Calculated properties

crystal  space group  system  experiment  functional  result
tetragonal lead titanium chromium oxide (Pb2TiCrO6)  P4/mmm  -  -  PBE  crystallographic density Dx 8.382 g/cm³; mean nearest-neighbor separation 2.110 angstrom; a 3.920 angstrom; cell parameter along the c axis 7.866 angstrom; mean Pb-site bond distance (CN = 12) 2.775 angstrom
TiSeS  P-3m1  -  -  PBE+D3(BJ)  crystallographic density Dx 4.595 g/cm³; mean nearest-neighbor separation 2.475 angstrom; a 3.411 angstrom; cell parameter along the c axis 11.40 angstrom; mean Ti-site bond distance (CN = 6) 2.475 angstrom
trigonal titanium molybdenum selenide (TiMoSe4)  P-3m1  -  -  rev-vdW-DF2  crystallographic density Dx 6.158 g/cm³; mean nearest-neighbor separation 2.553 angstrom; a 3.416 angstrom; cell parameter along the c axis 12.27 angstrom; mean Mo-site bond distance (CN = 6) 2.570 angstrom
FeBi2SnO6  R3  -  -  PBEsol  crystallographic density Dx 8.638 g/cm³; mean nearest-neighbor separation 2.093 angstrom; a 5.752 angstrom; cell parameter along the c axis 13.86 angstrom; mean Fe-site bond distance (CN = 6) 2.127 angstrom
tetragonal ordered Mg0.5Zn0.5SiSb2  I-4  -  -  PBEsol  crystallographic density Dx 4.591 g/cm³; mean nearest-neighbor separation 2.619 angstrom; a 6.188 angstrom; cell parameter along the c axis 11.95 angstrom; mean Si-site bond distance (CN = 4) 2.595 angstrom
A-type dysprosium(III) oxide  -  -  Dy2O3 (Ia-3): density 8 g/cm³  PBEsol  crystallographic density Dx 9.361 g/cm³; mean nearest-neighbor separation 2.262 angstrom; a 3.648 angstrom; cell parameter along the c axis 5.742 angstrom; mean Dy-site bond distance (CN = 7) 2.356 angstrom
monoclinic hafnium tantalum oxide (HfTaO4)  P21/c  -  -  PBE  crystallographic density Dx 9.459 g/cm³; mean nearest-neighbor separation 2.052 angstrom; a 5.782 angstrom; b lattice parameter 4.850 angstrom; cell parameter along the c axis 5.833 angstrom; lattice parameter β (conventional cell) 114.6 deg
trigonal tantalum molybdenum nitride (TaMo5N6)  P3m1  -  -  r2SCAN  crystallographic density Dx 8.540 g/cm³; mean nearest-neighbor separation 1.968 angstrom; a 3.015 angstrom; cell parameter along the c axis 18.39 angstrom; mean Mo-site bond distance (CN = 4) 2.032 angstrom
tetragonal MgNiPCl  I-4m2  -  -  PBE  crystallographic density Dx 3.461 g/cm³; mean nearest-neighbor separation 2.427 angstrom; a 4.849 angstrom; cell parameter along the c axis 12.20 angstrom; mean Ni-site bond distance (CN = 5) 2.490 angstrom
hexagonal molybdenum carbide (MoC2)  P6222  -  -  PBEsol  crystallographic density Dx 7.772 g/cm³; mean nearest-neighbor separation 2.124 angstrom; a 4.049 angstrom; cell parameter along the c axis 5.416 angstrom; mean C-site bond distance (CN = 10) 2.260 angstrom
PbNbO3  Pm-3m  -  -  PBEsol  crystallographic density Dx 8.785 g/cm³; mean nearest-neighbor separation 2.186 angstrom; a 4.037 angstrom; mean Nb-site bond distance (CN = 6) 2.019 angstrom
ZrTi3Si4  Pmc21  Pmc21 order with 40% unlike pairs  -  r2SCAN  crystallographic density Dx 4.640 g/cm³; mean nearest-neighbor separation 2.508 angstrom; a 3.676 angstrom; b lattice parameter 10.16 angstrom; cell parameter along the c axis 6.651 angstrom
rhombohedral scandium bismuth titanium oxide (ScBi2TiO6)  R3  -  -  PBE  crystallographic density Dx 7.604 g/cm³; mean nearest-neighbor separation 2.085 angstrom; a 5.801 angstrom; cell parameter along the c axis 13.64 angstrom; mean Ti-site bond distance (CN = 6) 2.051 angstrom
trigonal ordered Ga0.75Al0.25Sb  P3m1  -  -  PBEsol  crystallographic density Dx 5.222 g/cm³; mean nearest-neighbor separation 2.650 angstrom; a 4.320 angstrom; cell parameter along the c axis 14.23 angstrom; mean Sb-site bond distance (CN = 4) 2.653 angstrom
triclinic Ge2BiSbTe5  P1  P1 order with 67% unlike pairs  -  PBEsol  crystallographic density Dx 6.751 g/cm³; mean nearest-neighbor separation 2.855 angstrom; a 7.329 angstrom; b lattice parameter 7.364 angstrom; cell parameter along the c axis 11.34 angstrom
tetragonal tin hydride (SnH)  P42/mmc  -  -  PBE  crystallographic density Dx 5.833 g/cm³; mean nearest-neighbor separation 2.265 angstrom; a 3.331 angstrom; cell parameter along the c axis 6.142 angstrom; mean Sn-site bond distance (CN = 4) 2.265 angstrom
cubic intermetallic Au2Na  Fd-3m  -  a = 7.81 Å (Cu2Mg type (C15))  PBEsol  crystallographic density Dx 11.49 g/cm³; mean nearest-neighbor separation 2.932 angstrom; a 7.841 angstrom; mean Na-site bond distance (CN = 16) 3.287 angstrom
hexagonal Li4C2N3F3  P-62m  -  -  PBE+D3(BJ)  crystallographic density Dx 2.087 g/cm³; mean nearest-neighbor separation 1.579 angstrom; a 4.821 angstrom; mean Li-site bond distance (CN = 3) 2.031 angstrom
PbGeP2  R3m  -  -  rev-vdW-DF2  crystallographic density Dx 5.113 g/cm³; mean nearest-neighbor separation 2.426 angstrom; a 3.844 angstrom; cell parameter along the c axis 26.02 angstrom; mean first-shell distance at the P site 2.404 angstrom
tetragonal Pb2ScNbO6 (PSN)  P4/mmm  -  -  r2SCAN  crystallographic density Dx 7.982 g/cm³; mean nearest-neighbor separation 2.145 angstrom; a 4.062 angstrom; cell parameter along the c axis 8.171 angstrom; mean Pb-site bond distance (CN = 4) 2.719 angstrom
Ti3Sn  Pm-3m  -0.75% uniaxial strain along [001]  unstrained Ti3Sn (P63/mmc): density 6 g/cm³  PBE  crystallographic density Dx 6.038 g/cm³; mean nearest-neighbor separation 2.938 angstrom; shortest bond length from Ti to its first coordination sphere 2.938 angstrom; distance from Ti to its farthest first-shell neighbor 2.954 angstrom; average lateral strain 0.344 %
B2 NiMn  Pm-3m  -  a = 2.97 Å (β, cubic, powder, precipitate isolated from aged Fe-Ni-Mn martensite, X-ray diffraction)  PBEsol  crystallographic density Dx 7.942 g/cm³; mean nearest-neighbor separation 2.490 angstrom; a 2.875 angstrom; mean Mn-site bond distance (CN = 12) 2.618 angstrom
hexagonal aluminum niobium carbide (AlNbC2)  P-6m2  -  -  PBEsol  crystallographic density Dx 4.908 g/cm³; mean nearest-neighbor separation 2.063 angstrom; a 3.574 angstrom; cell parameter along the c axis 4.402 angstrom; mean Al-site bond distance (CN = 5) 2.118 angstrom
rhombohedral KLuSTe  R3m  -  -  PBE  crystallographic density Dx 5.233 g/cm³; mean nearest-neighbor separation 2.951 angstrom; a 4.178 angstrom; cell parameter along the c axis 23.53 angstrom; mean Lu-site bond distance (CN = 6) 2.888 angstrom